Calculated properties

tetragonal TaY4N5 in #79
functional: r²SCAN
mean Y Bader volume: 13.0 Å3
mean Ta Bader volume: 11.8 Å3
mean N Bader volume: 14.6 Å3

monoclinic PtCoPr2O6 in #14
functional: r2SCAN+U
mean Pr Bader volume: 16.4 Å3
mean Co Bader volume: 8.7 Å3
mean Pt Bader volume: 12.2 Å3
mean O Bader volume: 11.9 Å3